Calculated properties

Within r2SCAN+D3(BJ), the (101) facet of ZnRuSc₄ (P4/mmm) (12.4 Å thick) is found to have a calculated energy band gap of 0.0 eV.
An Al_{Nb} center in NbKO₃ (Pm) (substitution level 1/8) was studied in HSE (remark: doubtful: the cells may differ in a second way, such as a distortion that only some of them made, so their differences needn't come from the stated change), where its calculated maximum bandgap in the neighbourhood of the Fermi energy equals 2.153 eV and its calculated E_LUMO − E_HOMO equals 0.177 eV.
The (100) facet of AlIn₂Zr (I4/mmm) (6.2 Å thick) was studied in r2SCAN+D3(BJ), where its work function equals 4.3 eV.
The (11-20) surface of CdHgSeTe (R3m) (8.9 Å film) was studied in PET-MAD-S 1.6 (machine-learned potential), where its γ_surf equals 0.2 J/m².
Within HSE, the (110) surface of SrPo (Fm-3m) (11.9 Å film) is found to have an average nearest-neighbor distance of 3.355 angstrom, a separation of the film's two opposite outermost atomic planes of 9.838 angstrom and a shortest interatomic distance d_min of 3.282 angstrom.
Within r²SCAN, a Sb_{Si} center in Au₂YSi₂ (I4/mmm) (substitution level 1/10) is found to have an a of 4.291 angstrom, a lattice constant c of 10.32 angstrom, an avg. dopant–NN distance (5 neighbors) of 2.793 angstrom and an atomic volume change ΔΩ/Ω_0 of 3.261 %.
A W_{Nb} center in MoNb₂Ti (Fm3̄m) (substitution level 1/32) was studied in GGA-PBEsol, where its N(E) within ~0.4 eV of E_F equals 1.326 states/eV per atom.
Within MACE-MPA-0 (machine-learned potential), the (100) facet of NiRh₂Ta (I4/mmm) (3.9 Å thick) is found to have a γ_surf of 2.3 J/m².
A neutral Sb_{Au} center in AuSb (Fm3̄m) (supercell size: 32 atoms) was studied in AM05 (remark: doubtful), where its N(E) within ~0.4 eV of E_F equals 0.507 states/eV per atom.
Within HSE03, a Ni_{Pt} center in PdPtFe₂ (P2/m) (substitution level 1/8) is found to have a N(E) within ~0.4 eV of E_F of 0.442 states/eV per atom, a spin polarization near E_F of -56.86 %, a total spin moment per cell of 58.06 μ_B and a max. atomic spin moment m_s of 3.434 μ_B.
Within rev-vdW-DF2, a neutral Vac_{V} center (site 1 of 2) in Ga₆V₆Hf (Immm) (supercell size: 26 atoms) is found to have a N(E) within ~0.4 eV of E_F of 0.884 states/eV per atom.
A neutral Ag-on-Pd antisite in SrPdAg4 (P-6m2) (36-atom cell, from the pure elements) was studied in GGA-PBEsol, where its defect formation enthalpy ΔH_f equals 0.5 eV.